Computed values

substitutional nitrogen (N_O) with additional fluorine near the a-HfO2/a-In2O3 heterointerface, d_int = 0.6 Å (in a-In2O3, from interface #1)
functional: HSE06
remark: one site in one model; includes a wider rearrangement of the stack; an unsure charge correction; the defect moves or rebonds away from this site; its depth differs with its charge; not checked against measurements
DFT reaction energy of passivation against F2 molecules, EF at mid-gap in amorphous In2O3 (negative values exothermic): -2.32 eV
ΔE_pass for HF → passivated defect + 1/2 H2, EF at midgap of a-In2O3 (negative = exothermic): 0.59 eV

V_O + 2 F near the a-ZrO2/a-Al2O3 interface, d_int = 0.1 Å (in a-Al2O3, from interface #1)
functional: HSE06
remark: one site in one model; the defect moves or rebonds away from this site; a lower structure may be missing; its depth differs with its charge; not checked against measurements
DFT reaction energy of passivation against F2 molecules, EF at mid-gap in amorphous ZrO2 (negative values exothermic): -5.78 eV
passivation reaction energy using 2 HF as the source and giving off H2 (negative for exothermic), with EF at mid-gap of amorphous ZrO2: 0.03 eV

N DB (two Si backbonds) + F near the Si2N2O/Si(001) interface, d_int = 3.2 Å (in a-Si2N2O, from interface #2)
functional: HISS
remark: one site in one model; the site was built around H, so may be tight; a lower structure may be missing; not checked against measurements
defect passivation energy with chemical potentials set by F2 molecules (Fermi energy at Si midgap, negative if exothermic): -1.72 eV
defect passivation energy with HF as the reactant and 1/2 H2 as the byproduct (Fermi energy at the center of the silicon bandgap, negative if exothermic): 1.32 eV

O vacancy with added F near the interface of nitrided SiO2 on the polar faces of 4H-SiC, 0.9 Å inside the nitrided a-SiO2 layer from interface 1, the (0001) Si face of 4H-SiC
functional: r2SCAN
remark: one site in one model; not checked against measurements
passivation reaction energy referenced to F2 molecules, with the Fermi level at midgap of 4H-SiC (negative = exothermic): -4.38 eV
energy of passivation by HF with release of 1/2 H2 (exothermic if negative), Fermi level at mid-gap of 4H-SiC: -1.57 eV

(V_S + F) near the interface of monolayer MoS2 with an overlying amorphous HfO2 film, defect depth 1.5 Å from interface 1, host monolayer MoS2
functional: HISS
remark: one site in one model; not checked against measurements
energy of the passivation reaction with F2 molecules as the atom reservoir, Fermi level at the mid-gap of monolayer MoS2, exothermic < 0: -3.90 eV
passivation reaction energy (negative if exothermic) from HF, releasing 1/2 H2 (Fermi level at mid-gap of monolayer MoS2): -0.86 eV